Calculated properties

| Formula | Symmetry | Functional | Remark | Result |
|---|---|---|---|---|
| Gd2CSe | No. 166 | PBE | - | magnetic moment per atom 0.00 μB/atom |
| NpB2C | No. 166 | PBE | - | mean atomic volume 11.0 Å^3/atom |
| PdI2Br | No. 12 | HSE06 | - | calculated minimum direct band gap 0.55 eV |
| oP10-CrB4 | - | PBE | - | magnetic moment per atom 0.00 μB/atom |
| NaB2F7 | No. 4 | r2SCAN | - | magnetic moment per atom 0.00 μB/atom |
| Cs3SrTlPb3 | C2/m | HSE06 | - | calculated minimum direct band gap 0.93 eV |
| TlPdDy | No. 189 | PBE | 4f levels left out | calculated E_g 0.00 eV |
| ZnAuRbSb2 | No. 131 | r2SCAN+rVV10 | - | magnetic moment per atom 0.00 μB/atom |